DFT results

formula	case	functional	remark	Hirshfeld-partitioned spin magnetization on Mo [Bohr magnetons]	net spin moment [Bohr magnetons]
one Mo atom on a free-standing pristine SnS₂ monolayer with the octahedral 1T structure	at the site of strongest binding	r2SCAN+rVV10	a lower state that displaces an atom of the sheet isn't counted	0.00	0.0